1. a-Co0.63Fe0.27Hf0.05Ta0.05: r2SCAN meta-GGA (remark: a learned potential made the glass) mass per unit volume 9.666 g/cm³, mean coordination 12.6, bond length (mean) 2.589 angstrom, formation energy per atom (E_form) 0.0235 eV per atom
2. melt-quenched amorphous Ga0.36Sn0.24In0.2Zn0.2O1.52: r²SCAN+rVV10 (remark: a learned potential made the glass) mass per unit volume 5.973 g/cm³, Young's modulus E 110 GPa, mean cation coordination number 5.03, bond length (mean) 2.019 angstrom, formation energy per atom (E_form) -1.82 eV per atom
3. amorphous Ga30Ge10Te44Se16: r²SCAN+rVV10 (remark: a learned potential made the glass) mass per unit volume 5.198 g/cm³, Young's modulus E 29.1 GPa, mean coordination 3.10, bond length (mean) 2.611 angstrom, formation energy per atom (E_form) -0.284 eV per atom
4. amorphous Ge25As14Se43Te18: r²SCAN+rVV10 (remark: a learned potential made the glass) mass per unit volume 4.622 g/cm³, Young's modulus E 18.3 GPa, mean coordination 2.65, bond length (mean) 2.468 angstrom, formation energy per atom (E_form) -0.0886 eV per atom